Simulation summary

collinsite (Ca2Mg(PO4)2·2H2O) was studied in r²SCAN, where its minimum H–O interatomic distance equals 0.99 Å, its minimum P–O interatomic distance equals 1.52 Å, its minimum Mg–O interatomic distance equals 2.00 Å and its minimum Ca–O interatomic distance equals 2.36 Å.
BiGaO3 (R3c) was studied in r²SCAN, where its minimum Ga–O interatomic distance equals 1.93 Å and its minimum Bi–O interatomic distance equals 2.27 Å.
Within r²SCAN, aluminum monoxycarbide (R-3m) is found to have a minimum Al–O interatomic distance of 1.89 Å and a minimum Al–C interatomic distance of 1.93 Å.
Ba2Nb2O7 (C2/m) was studied in r²SCAN, where its minimum Nb–O interatomic distance equals 1.83 Å and its minimum Ba–O interatomic distance equals 2.67 Å.
SrO2 (C2/c) was studied in r²SCAN, where its minimum O–O interatomic distance equals 1.49 Å and its minimum Sr–O interatomic distance equals 2.54 Å.
Within r2SCAN+rVV10, Na3Nd2PaTe6 (C2/m) is found to have a minimum Pa–Te interatomic distance of 3.13 Å, a minimum Nd–Te interatomic distance of 3.17 Å and a minimum Na–Te interatomic distance of 3.20 Å.
F5InNb (Imma) was studied in r2SCAN+rVV10, where its minimum Nb–F interatomic distance equals 1.94 Å and its minimum In–F interatomic distance equals 2.49 Å.
Within r²SCAN, BaMgB2O5 (P21/c) is found to have a minimum B–O interatomic distance of 1.35 Å, a minimum Mg–O interatomic distance of 2.01 Å and a minimum Ba–O interatomic distance of 2.66 Å.
Within r²SCAN, AgAsCaO4 (Cmcm) is found to have a minimum As–O interatomic distance of 1.68 Å, a minimum Ag–O interatomic distance of 2.28 Å and a minimum Ca–O interatomic distance of 2.31 Å.
EuH3Li (Pm-3m) was studied in r²SCAN, where its minimum Li–H interatomic distance equals 1.86 Å and its minimum Eu–H interatomic distance equals 2.63 Å.
Within r2SCAN+rVV10, silver iodide (F-43m) is found to have a minimum Ag–I interatomic distance of 2.82 Å.
Within r²SCAN, B6Ge2O16Sr3 (P-1) is found to have a minimum B–O interatomic distance of 1.34 Å, a minimum Ge–O interatomic distance of 1.74 Å and a minimum Sr–O interatomic distance of 2.52 Å.
K2NiF4-type potassium tetrafluoromanganate(II) was studied in r2SCAN+U, where its minimum Mn–F interatomic distance equals 2.09 Å and its minimum K–F interatomic distance equals 2.57 Å.
Within r²SCAN, F3O4PSn3 (R3) is found to have a minimum P–O interatomic distance of 1.54 Å and a minimum Sn–F interatomic distance of 2.08 Å.
Within r²SCAN, NaBa3AuO6 (R-3c) is found to have a minimum Au–O interatomic distance of 2.04 Å, a minimum Na–O interatomic distance of 2.42 Å and a minimum Ba–O interatomic distance of 2.67 Å.
Within r²SCAN, molybdenum trioxide (Pnma) is found to have a minimum Mo–O interatomic distance of 1.73 Å.
double perovskite Ca2InO6Os was studied in r²SCAN, where its minimum Os–O interatomic distance equals 1.97 Å, its minimum In–O interatomic distance equals 2.15 Å and its minimum Ca–O interatomic distance equals 2.31 Å.
AgFe(SeO4)2 (C2/m) was studied in r2SCAN+U, where its minimum Se–O interatomic distance equals 1.61 Å, its minimum Fe–O interatomic distance equals 1.97 Å and its minimum Ag–O interatomic distance equals 2.40 Å.
BiO6SbV (C2/c) was studied in r2SCAN+U, where its minimum V–O interatomic distance equals 1.89 Å, its minimum Sb–O interatomic distance equals 1.96 Å and its minimum Bi–O interatomic distance equals 2.36 Å.
MgHgSn2P4 (I-4) was studied in r2SCAN+rVV10, where its minimum Sn–P interatomic distance equals 2.51 Å, its minimum Mg–P interatomic distance equals 2.53 Å and its minimum Hg–P interatomic distance equals 2.56 Å.
Within r2SCAN+rVV10, Mg(ClO3)2·2H2O (P21/c) is found to have a minimum H–O interatomic distance of 0.97 Å, a minimum Cl–O interatomic distance of 1.49 Å and a minimum Mg–O interatomic distance of 2.04 Å.
Within r2SCAN+rVV10, alpha-triniobium octabromide is found to have a minimum Nb–Br interatomic distance of 2.57 Å.
Within r²SCAN, GeNiS (Pca21) is found to have a minimum Ni–S interatomic distance of 2.29 Å and a minimum Ge–S interatomic distance of 2.32 Å.
Within r2SCAN+rVV10, In3Se2 (R-3m) is found to have a minimum In–Se interatomic distance of 2.82 Å.
Br4Na2Zn (Pnma) was studied in r2SCAN+rVV10, where its minimum Zn–Br interatomic distance equals 2.38 Å and its minimum Na–Br interatomic distance equals 2.89 Å.
Within r²SCAN, Cu2GeS3TeZn (Cm) is found to have a minimum Ge–S interatomic distance of 2.27 Å, a minimum Cu–S interatomic distance of 2.29 Å, a minimum Zn–S interatomic distance of 2.35 Å and a minimum Cu–Te interatomic distance of 2.56 Å.
BeHgS2 (Pna21) was studied in r²SCAN, where its minimum Be–S interatomic distance equals 2.11 Å and its minimum Hg–S interatomic distance equals 2.54 Å.
Within r²SCAN, AgO2Y (R-3m) is found to have a minimum Ag–O interatomic distance of 2.06 Å and a minimum Y–O interatomic distance of 2.28 Å.
Within r2SCAN+rVV10, AmOBr (P4/nmm) is found to have a minimum Am–O interatomic distance of 2.32 Å and a minimum Am–Br interatomic distance of 3.19 Å.
Within r²SCAN, bismuth tungstate (C2/m) is found to have a minimum W–O interatomic distance of 1.77 Å and a minimum Bi–O interatomic distance of 2.29 Å.
BaO4Sc2 (Fd-3m) was studied in r²SCAN, where its minimum Sc–O interatomic distance equals 2.16 Å and its minimum Ba–O interatomic distance equals 2.43 Å.
Within r2SCAN+rVV10, NaYSe2 (R-3m) is found to have a minimum Y–Se interatomic distance of 2.86 Å and a minimum Na–Se interatomic distance of 3.00 Å.